Computed values

| formula | case | method | remark | result |
|---|---|---|---|---|
| amorphous oxide with a metal composition of In:Ga:Zn = 5:1:6 | O atom (bonded to 2 In and 2 Zn at 2.01 to 2.12 Å), no defects, quench #4 | r²SCAN with semicore states | such values missed their lab check; a learned potential made the glass; the sign means little, as η is near 1 | nuclear quadrupole coupling constant C_Q of ¹⁷O 1.18 MHz |
| amorphous InGaZnO4 of low density (4.75 g/cm³) | O atom (bonded to 2 Ga and 1 Zn at 1.88 to 1.97 Å), defect-free, quenched sample 4 | HSE06 on r²SCAN geometries | such values missed their lab check; a learned potential made the glass | nuclear quadrupole coupling constant C_Q of ¹⁷O 4.37 MHz |
| a-InGaO (In:Ga = 3:1) | O atom (bonded to 4 In; 3.26 Å from the defect) at interstitial H (charge -1; as a hydroxyl; nearest metals Ga at 2.5 Å, In at 2.6 Å, In at 2.9 Å, Ga at 3.0 Å and In at 3.1 Å) | LAK on r²SCAN geometries | such values missed their lab check; a learned potential made the glass; metals trap two of the electrons, and in HSE06 such forms are almost never as stable as charge +1 | nuclear quadrupole coupling constant C_Q of ¹⁷O -3.03 MHz |
| amorphous In-Ga-Zn oxide (In:Ga:Zn = 2:1:1) | O atom (bonded to 3 In at 2.06 to 2.15 Å), defect-free, quenched sample 4 | HSE06 on r²SCAN geometries | such values missed their lab check; a learned potential made the glass | nuclear quadrupole coupling constant C_Q of ¹⁷O 5.77 MHz |
| a-InZnO (In:Zn = 1:2) | O atom (bonded to 4 Zn; 3.54 Å from the defect) at an O vacancy holding one H (charge -1; as H on metal; the missing O was bonded to 2 In and 2 Zn; nearest metals Zn at 1.9 Å, Zn at 2.0 Å, In at 2.2 Å, In at 2.4 Å and Zn at 3.3 Å) | HSE06 on r²SCAN geometries | such values missed their lab check; a learned potential made the glass; it may ionize in a larger cell; metals trap two of the electrons, and in HSE06 such forms are almost never as stable as charge +1 | nuclear quadrupole coupling constant C_Q of ¹⁷O 1.63 MHz |
| amorphous oxide with a metal composition of In:Ga:Zn = 1:3:6 | O atom (bonded to 2 In, 1 Ga and 1 Zn; 3.37 Å from the defect) at an O vacancy holding two H (charge 0; as two H on metals; the missing O was bonded to 1 In, 1 Ga and 1 Zn; nearest metals Ga at 2.2 Å, Zn at 2.2 Å, In at 2.3 Å, Zn at 3.3 Å and Zn at 3.5 Å) | LAK on r²SCAN geometries | such values missed their lab check; a learned potential made the glass | nuclear quadrupole coupling constant C_Q of ¹⁷O 4.63 MHz |
| amorphous Ga<sub>2</sub>O<sub>3</sub> (a-Ga<sub>2</sub>O<sub>3</sub>) | O atom (neighbours Ga at 1.85 Å (which has 4 O), Ga at 1.89 Å (4 O), Ga at 2.05 Å (5 O); 3.57 Å from the defect) at an O vacancy (charge 0; the missing O was bonded to 2 Ga; nearest metals Ga at 1.3 Å, Ga at 1.6 Å, Ga at 3.0 Å, Ga at 3.5 Å and Ga at 3.7 Å) | LAK on r²SCAN geometries | such values missed their lab check; a learned potential made the glass; includes a lasting rearrangement of the glass | nuclear quadrupole coupling constant C_Q of ¹⁷O 5.14 MHz; quadrupolar asymmetry 0.66 |
| amorphous In-Ga-Zn oxide (In:Ga:Zn = 4:2:3) | O atom (bonded to 2 In and 1 Ga at 1.79 to 2.19 Å), defect-free, quenched sample 6 | LAK on r²SCAN geometries | such values missed their lab check; a learned potential made the glass | nuclear quadrupole coupling constant C_Q of ¹⁷O -4.09 MHz |
| amorphous In-Ga-Zn oxide (In:Ga:Zn = 3:1:2) | O atom (bonded to 3 In and 1 Zn at 1.97 to 2.31 Å), defect-free, quenched sample 1 | r2SCAN meta-GGA | such values missed their lab check; a learned potential made the glass | nuclear quadrupole coupling constant C_Q of ¹⁷O 3.22 MHz; quadrupolar asymmetry 0.55 |
| amorphous In-Ga-Zn oxide (In:Ga:Zn = 1:1:4) | O atom (bonded to 4 Zn; 3.03 Å from the defect) at an O vacancy holding one H (charge -1; as H on metal; the missing O was bonded to 1 Ga and 2 Zn; nearest metals Ga at 1.9 Å, Zn at 2.0 Å, Zn at 2.5 Å, Zn at 3.5 Å and Zn at 3.6 Å) | HSE06 on r²SCAN geometries | such values missed their lab check; a learned potential made the glass; metals trap two of the electrons, and in HSE06 such forms are almost never as stable as charge +1; includes a lasting rearrangement of the glass | nuclear quadrupole coupling constant C_Q of ¹⁷O 1.24 MHz |
| a-InZnO (In:Zn = 1:3) | O atom (bonded to 2 In and 2 Zn at 2.01 to 2.14 Å), no defects, quench #2 | r2SCAN meta-GGA | such values missed their lab check; a learned potential made the glass | nuclear quadrupole coupling constant C_Q of ¹⁷O -2.22 MHz; quadrupolar asymmetry 0.85 |
| amorphous oxide with a metal composition of In:Ga:Zn = 1:3:2 | O atom (bonded to 1 In, 1 Ga and 2 Zn at 1.89 to 2.24 Å), no defects, quench #3 | LAK on r²SCAN geometries | such values missed their lab check; a learned potential made the glass | nuclear quadrupole coupling constant C_Q of ¹⁷O -2.28 MHz |
| a-InZnO (In:Zn = 1:5) | O atom (bonded to 1 In and 3 Zn; 2.78 Å from the defect) at an O vacancy holding two H (charge 0; as two H on metals; the missing O was bonded to 1 In and 3 Zn; nearest metals Zn at 2.0 Å, Zn at 2.1 Å, In at 2.4 Å, Zn at 2.6 Å and Zn at 2.6 Å) | r2SCAN meta-GGA | such values missed their lab check; a learned potential made the glass | nuclear quadrupole coupling constant C_Q of ¹⁷O 3.18 MHz; quadrupolar asymmetry 0.55 |
| a-InZnO (In:Zn = 1:1) | O atom (bonded to 3 In and 1 Zn; 3.63 Å from the defect) at interstitial H (charge +1; as a hydroxyl; nearest metals Zn at 2.3 Å, Zn at 2.5 Å, In at 2.7 Å, Zn at 2.7 Å and In at 2.9 Å) | HSE06 on r²SCAN geometries | such values missed their lab check; a learned potential made the glass; includes a lasting rearrangement of the glass | nuclear quadrupole coupling constant C_Q of ¹⁷O 2.67 MHz |
| a-GaZnO (Ga:Zn = 1:5) | O atom (bonded to 3 Zn; 3.82 Å from the defect) at an O vacancy holding two H (charge 0; as two H on metals; the missing O was bonded to 2 Ga and 1 Zn; nearest metals Ga at 1.7 Å, Zn at 1.9 Å, Ga at 2.9 Å, Zn at 3.4 Å and Zn at 3.6 Å) | LAK on r²SCAN geometries | such values missed their lab check; a learned potential made the glass; includes a lasting rearrangement of the glass | nuclear quadrupole coupling constant C_Q of ¹⁷O 4.81 MHz |
| amorphous oxide with a metal composition of In:Ga:Zn = 5:1:3 | O atom (bonded to 2 In and 2 Zn; 3.21 Å from the defect) (the lower in coupling of 2 such) at an O vacancy holding one H (charge +1; as H on metal; the missing O was bonded to 3 In and 1 Zn; nearest metals Zn at 1.8 Å, In at 2.2 Å, In at 2.3 Å, In at 2.5 Å and In at 3.6 Å) | LAK on r²SCAN geometries | such values missed their lab check; a learned potential made the glass | nuclear quadrupole coupling constant C_Q of ¹⁷O 2.95 MHz |
| amorphous In-Ga oxide (In:Ga = 1:5) | O atom (bonded to 3 Ga; 1.84 Å from the defect) at interstitial H (charge -1; as a hydroxyl; nearest metals Ga at 2.6 Å, Ga at 2.6 Å, In at 2.8 Å, Ga at 3.1 Å and Ga at 3.1 Å) | r2SCAN meta-GGA | such values missed their lab check; a learned potential made the glass; metals trap two of the electrons, and in HSE06 such forms are almost never as stable as charge +1 | nuclear quadrupole coupling constant C_Q of ¹⁷O 4.58 MHz; quadrupolar asymmetry 0.23 |
| amorphous In<sub>2</sub>O<sub>3</sub> (a-In<sub>2</sub>O<sub>3</sub>) | O atom (bonded to 3 In at 2.02 to 2.17 Å), no defects, quench #2 | HSE06 on r²SCAN geometries | such values missed their lab check; a learned potential made the glass; the sign means little, as η is near 1 | nuclear quadrupole coupling constant C_Q of ¹⁷O 4.59 MHz |
| amorphous Ga-Zn oxide (Ga:Zn = 1:1) | O atom (bonded to 1 Ga and 2 Zn at 1.83 to 1.97 Å), defect-free, quenched sample 2 | LAK on r²SCAN geometries | such values missed their lab check; a learned potential made the glass | nuclear quadrupole coupling constant C_Q of ¹⁷O 4.17 MHz |
| amorphous oxide with a metal composition of In:Ga:Zn = 2:3:1 | O atom (bonded to 1 In and 2 Ga; 2.45 Å from the defect) at an O vacancy holding one H (charge -1; as H on metal; the missing O was bonded to 1 In, 2 Ga and 1 Zn; nearest metals Zn at 1.5 Å, Ga at 1.8 Å, Ga at 2.1 Å, Zn at 2.6 Å and In at 3.6 Å) | r2SCAN meta-GGA | such values missed their lab check; a learned potential made the glass; metals trap two of the electrons, and in HSE06 such forms are almost never as stable as charge +1 | nuclear quadrupole coupling constant C_Q of ¹⁷O 6.40 MHz; quadrupolar asymmetry 0.40 |
| amorphous oxide with a metal composition of In:Ga:Zn = 1:1:2 | O atom (neighbours Ga at 1.80 Å (which has 4 O), Ga at 2.06 Å (6 O), In at 2.11 Å (5 O); 3.51 Å from the defect) at an O vacancy (charge 0; the missing O was bonded to 1 In, 1 Ga and 2 Zn; nearest metals Zn at 1.6 Å, Zn at 1.7 Å, In at 2.1 Å, Ga at 2.9 Å and Ga at 3.7 Å) | r2SCAN meta-GGA | such values missed their lab check; a learned potential made the glass; includes a lasting rearrangement of the glass | nuclear quadrupole coupling constant C_Q of ¹⁷O 4.18 MHz; quadrupolar asymmetry 0.77 |
| amorphous oxide with a metal composition of In:Ga:Zn = 1:4:1 | O atom (bonded to 1 In and 2 Ga; 3.23 Å from the defect) at an O vacancy (charge +2; the missing O was bonded to 1 In and 2 Ga; nearest metals Ga at 2.1 Å, Ga at 2.3 Å, Ga at 2.5 Å, In at 2.9 Å and Ga at 2.9 Å) | LAK on r²SCAN geometries | such values missed their lab check; a learned potential made the glass | nuclear quadrupole coupling constant C_Q of ¹⁷O 5.45 MHz |
| a-InZnO (In:Zn = 2:1) | O atom (bonded to 2 In and 2 Zn at 2.03 to 2.17 Å), no defects, quench #2 | r2SCAN meta-GGA | such values missed their lab check; a learned potential made the glass | nuclear quadrupole coupling constant C_Q of ¹⁷O -3.39 MHz; quadrupolar asymmetry 0.77 |
| amorphous In-Ga oxide (In:Ga = 2:1) | O atom (bonded to 3 In and 1 Ga; 2.82 Å from the defect) at an O vacancy holding two H (charge 0; as two H on metals; the missing O was bonded to 3 In and 1 Ga; nearest metals Ga at 1.9 Å, In at 2.2 Å, In at 2.3 Å, In at 2.5 Å and In at 3.4 Å) | r2SCAN meta-GGA | such values missed their lab check; a learned potential made the glass | nuclear quadrupole coupling constant C_Q of ¹⁷O 2.31 MHz; quadrupolar asymmetry 0.56 |